| formula | system | method | remark | per-cell infrared absorption intensity summed over x and y in the surface plane [km/mol] |
|---|---|---|---|---|
| Si(001)-2×1 with adsorbed H on all spectator sites | band of the Si-Si stretch of SiH3 bonded to Si (mixed with the motion of the slab's own bonds; one mode per cell) at the reacting site after the step Si2H6(g) → Si2H5* + H* (at the two atoms of one dimer (bare Si and bare Si)), cell area 2.4 nm² | DFT-PBEsol | not checked against measurements; the product may have lower forms; rough, from few k-points | 0.3 |